| formula | space group | system | functional | remark | result | measured |
|---|---|---|---|---|---|---|
| AgCoF4 | Cmcm | - | r²SCAN+U | - | cell volume per atom 15.1 Å^3/atom | - |
| MnV3O6 | #1 | transition: Curie | PBE+U linear response, Monte Carlo | - | Curie temperature from linear-response exchange parameters 169 K | - |
| Rb2AgTaS4 | #70 | - | HSEsol | - | formation energy per atom -1.16 eV atom⁻¹ | - |
| CdIn2S4 | #227 | - | r²SCAN+rVV10 | - | ρ 4.86 g/cm³; E_compound − E_competing phases -43 meV per atom; cohesion energy 3.52 eV atom⁻¹ | density = 5 g/cm³ |
| PtIn2I8 | C2/m | - | r²SCAN+rVV10 | - | total magnetic moment per atom 0.00 μB per atom | - |
| BaAg2TiS4 | #121 | - | HSE | - | theoretical electronic band gap 1.45 eV | - |
| CaMgPt | #62 | - | r²SCAN | - | ρ 6.64 g/cm³; E_compound − E_competing phases -48 meV per atom; cohesion energy 4.03 eV atom⁻¹; DOS at EF 0.34 per eV per atom | - |
| ZnMoN2 | R3m | - | r²SCAN | - | total magnetic moment per atom 0.00 μB per atom | - |
| ThAgGeSb | P4/nmm | - | r²SCAN | - | formation energy per atom -0.57 eV atom⁻¹ | - |
| (PH4)(HF2) | #67 | - | r²SCAN+D4 | - | total magnetic moment per atom 0.00 μB per atom | - |
| Mg2SbN3 | #39 | - | r²SCAN | - | theoretical electronic band gap 1.87 eV | - |
| Ti4Fe3Rh | #229 | - | GGA-PBE | - | ρ 7.11 g/cm³; E_compound − E_competing phases 25 meV per atom; cohesion energy 5.68 eV atom⁻¹; DOS at EF 0.63 per eV per atom | - |
| CsInTe3 | P21/c | compare: mixture | GGA-PBE | - | volume per atom (PBE) 46.84 Å^3/atom; GGA-PBE formation energy E_form -0.581 eV atom⁻¹ | - |
| UCoSi | #62 | - | r²SCAN | - | cell volume per atom 16.5 Å^3/atom | - |
| NaLiO | #129 | - | r²SCAN+rVV10 | - | ρ 2.59 g/cm³; E_compound − E_competing phases 4 meV per atom; cohesion energy 3.56 eV atom⁻¹ | - |
| MoMnP2 | #194 | without spin polarization | r²SCAN | - | formation energy per atom -0.48 eV atom⁻¹ | - |
| MnCoRuP | #129 | - | r²SCAN | - | formation energy per atom -0.33 eV atom⁻¹ | - |
| half-Heusler YbNiSb | - | - | r²SCAN | - | ρ 9.32 g/cm³; DOS at EF 2.38 per eV per atom | - |
| Ga2SnTeSe2 | #156 | - | r²SCAN+rVV10 | - | cell volume per atom 28.9 Å^3/atom | - |
| CsRbNi2F6 | #225 | - | r²SCAN+U | - | formation energy per atom -2.60 eV atom⁻¹ | - |
| V4O9(OH) | #39 | - | r²SCAN+U | - | ρ 3.28 g/cm³; E_compound − E_competing phases 38 meV per atom | - |
| Tl2TeI2Br4 | I4/m | - | HSEsol | - | theoretical lowest direct bandgap 2.67 eV; bandgap calculated with spin–orbit coupling (SOC) 2.17 eV; ρ 5.93 g/cm³; E_compound − E_competing phases 8 meV per atom | - |
| Ba2CuRuO6 | #139 | - | r²SCAN | - | ρ 6.77 g/cm³; E_compound − E_competing phases 50 meV per atom; cohesion energy 5.00 eV atom⁻¹; DOS at EF 0.54 per eV per atom | - |
| ThSb2 | #129 | - | r²SCAN+rVV10 | - | ρ 8.94 g/cm³; E_compound − E_competing phases -65 meV per atom; cohesion energy 4.91 eV atom⁻¹; DOS at EF 0.34 per eV per atom | - |
| Lu2AlB6 | #51 | - | GGA-PBE | - | theoretical electronic band gap 0.00 eV | - |
| UOsB4 | #65 | - | r²SCAN | - | total magnetic moment per atom 0.00 μB per atom | - |
| GePS | P2221 | - | r²SCAN+D4 | - | cell volume per atom 23.0 Å^3/atom | - |
| K3NaPt2As4 | #2 | - | r²SCAN+rVV10 | - | total magnetic moment per atom 0.00 μB per atom | - |
| SiF4 | #217 | - | r²SCAN+D4 | - | ρ 2.34 g/cm³; E_compound − E_competing phases -3342 meV per atom | density = 2.18 g/cm³ |
| CsGaF4 | I41/amd | - | HSE | - | theoretical electronic band gap 8.23 eV | - |
| K2Pd3S4 | #69 | - | r²SCAN | - | total magnetic moment per atom 0.00 μB per atom | - |
| TiVO4 | I41md | - | r²SCAN+U | the magnetic order is undecided | largest site-resolved magnetic moment 0.82 μB; magnetic polarization J 0.19 T; magnetic energy difference ΔE = E_other − EFM (lowest-energy other order) 1 meV per magnetic atom | - |